Computed values

Q: What does r2SCAN meta-GGA give for an In atom (bonded to 5 O; 3.73 Å from the defect) at an O vacancy holding one H (charge +1; as H on metal; the missing O was bonded to 2 Ga and 1 Zn; nearest metals Ga at 1.7 Å, Ga at 1.8 Å, Zn at 3.4 Å, Ga at 3.9 Å and In at 3.9 Å) in amorphous InGaZnO4 of low density (5.24 g/cm³) (remark: not checked against measurements; a learned potential made the glass; without the cell's charged background, about 0.2 eV higher per unit of positive charge; with the core hole its sign may differ)?
A: The initial-state In 1s binding energy relative to the average for indium in the defect-free film is -0.30 eV and the initial-state indium 1s core-electron binding energy minus that of the same atom without the defect is 0.05 eV.